Simulation summary

When NaBiSe2 (space group R-3m) is calculated with r²SCAN+rVV10, the density is 6.14 g/cm³, the decomposition energy ΔE_d (compound minus competing phases) is -84 meV/atom and the atomisation energy per atom is 3.13 eV per atom. In experiments on NaBiSe2 (NaCl type, disordered cations, Fm-3m), the density is 6.4 g/cm³ (powder, pycnometer). We ran r²SCAN+U on tetragonal BaVO3 (space group P4mm, tetragonal) and found that its density is 6.16 g/cm³ and its decomposition energy ΔE_d (compound minus competing phases) is 96 meV/atom. We ran DFT (r2SCAN) on hexagonal Sr3AgAu2Sb3 (space group P6_3/mmc, hexagonal) and found that its density is 7.35 g/cm³, its decomposition energy ΔE_d (compound minus competing phases) is 1 meV/atom and its atomisation energy per atom is 3.50 eV per atom. We ran DFT (r2SCAN) on LiHgVO4 (space group P1) and found that its density is 5.37 g/cm³, its decomposition energy ΔE_d (compound minus competing phases) is 15 meV/atom and its atomisation energy per atom is 4.50 eV per atom. When cubic perovskite BaCrO3 is calculated with DFT (r2SCAN), the density is 6.58 g/cm³, the decomposition energy ΔE_d (compound minus competing phases) is 107 meV/atom, the atomisation energy per atom is 5.39 eV per atom and the total DOS at the Fermi energy is 0.54 per eV per atom. We ran r²SCAN+U on rhombohedral BiMnO3 (bismuth manganese trioxide) (space group R-3, rhombohedral) and found that its density is 8.36 g/cm³. As measured, BiMnO3 (perovskite) has a density of 8.43 g/cm³ (from unit-cell volume). When orthorhombic GdYF6 (space group Pmc2_1, orthorhombic) is calculated with DFT (r2SCAN), the density is 6.10 g/cm³, the decomposition energy ΔE_d (compound minus competing phases) is 2 meV/atom and the atomisation energy per atom is 6.12 eV per atom. We ran r²SCAN+U on NaCuNiF6 (space group P21) and found that its density is 4.06 g/cm³.